Computed values

tetragonal HfZrO$_{4}$ (space group P-4m2), point defect Ta$_{Hf}$, 25% Ta-doped, under +1.2% (001) epitaxial strain by PBEsol (remark: doubtful: the moment doesn't fit the electron count, so bands are partly filled on this k-mesh) -> total spin moment per cell 0.656 μ_B, largest local magnetic moment (spin contribution) 0.461 μ_B
ZrNiGe (space group Pnma), (010) surface, 3.9 Å film by HSE06 (remark: doubtful) -> electron affinity (EA) 4.21 eV
orthorhombic AgCu$_{2}$AuSn$_{2}$ (space group Cmcm) by PBEsol -> electronic DOS in a window of about ±0.4 eV centered on the Fermi energy 0.312 states/eV per atom, Voigt–Reuss–Hill shear modulus 27.69 GPa, polycrystalline Young's modulus (Hill) 76.01 GPa, ν$_{VRH}$ 0.373, longitudinal sound velocity v$_{l}$ (polycrystalline) 3.618 km s⁻¹, shear sound speed (polycrystalline) 1.630 km s⁻¹
filled skutterudite YRu$_{4}$P$_{12}$, point defect Cl$_{P}$, substituted fraction x = 1/24 by MACE-MPA-0 (machine-learned potential) -> substitution energy E$_{sub}$ 1.04 eV
monoclinic Pd$_{8}$BiP$_{3}$ (space group Cm) by PET-MAD-S 1.6 (machine-learned potential) (remark: doubtful: the cell and its end members may not have kept one structure) -> energy relative to the composition-weighted average of Pd$_{2}$P and Pd$_{2}$Bi in their Cmc21 forms -11.43 meV atom⁻¹
BaMgPtGe2 (space group I-4m2), (100) surface, 8.8 Å film by LDA (remark: doubtful: it includes the strain energy of another functional's geometry) -> γ$_{surf}$ 0.92 J/m^2
monoclinic HfZr$_{2}$NbS$_{8}$ (space group C2/m) by r2SCAN+D3(BJ) -> cell parameter a 13.26 Å, length of lattice vector b 3.570 Å, length of lattice vector c 12.43 Å, calculated density 4.551 g/cm³, average distance from each atom to its closest neighbor 2.514 Å, lattice parameter β (conventional cell) 118.2 degrees
tetragonal Zr$_{8}$Cu(100) surface (space group I4/mmm), t$_{film}$ = 18.9 Å by EAM (force field) -> γ$_{surf}$ 1.46 J/m^2
orthorhombic KNaPdSe$_{2}$(110) surface (space group Cmc2$_{1}$), t$_{film}$ = 14.3 Å by WC -> electron affinity (EA) 3.51 eV
monoclinic BeZnS$_{2}$(010) surface (space group Cm), t$_{film}$ = 5.4 Å by BEEF-vdW -> VBM depth below vacuum 6.58 eV
hexagonal NaBeAs (space group P6$_{3}$/mmc), neutral point defect v$_{As}$, periodic cell with 54 atoms by HSEsol -> total spin moment per cell 1 μ_B, largest local magnetic moment (spin contribution) 0.036 μ_B
triclinic Ga$_{2}$Al$_{2}$NP$_{3}$ (space group P1), neutral point defect Ga$_{P}$ (site 2 of 3), periodic cell with 32 atoms by DD-r2SCANH -> calculated largest gap near E$_{F}$ 0.577 eV, calculated energy of the lowest unoccupied state relative to the highest occupied state 0.577 eV
monoclinic Zn$_{2}$SeTe (space group Cm) by Stillinger-Weber (force field) -> Voigt–Reuss–Hill shear modulus 31.48 GPa, polycrystalline Young's modulus (Hill) 82.75 GPa, ν$_{VRH}$ 0.314, longitudinal sound velocity v$_{l}$ (polycrystalline) 4.609 km s⁻¹, shear sound speed (polycrystalline) 2.399 km s⁻¹, θ$_{D}$ from elastic constants 271.2 K
Ce2TeSeF2 (space group P4mm) by MS-B86bl -> electronic DOS in a window of about ±0.4 eV centered on the Fermi energy 1.058 states/eV per atom, spin polarization near E$_{F}$ 99.52 %, largest local magnetic moment (spin contribution) 0.953 μ_B
tetragonal Ti$_{2}$MoNi(110) surface (space group P4/mmm), t$_{film}$ = 6.6 Å by HSE06 -> calculated VBM–CBM gap 0.00 eV
triclinic MgAuF$_{5}$ (space group P-1) by TM (remark: doubtful) -> calculated largest gap near E$_{F}$ 2.444 eV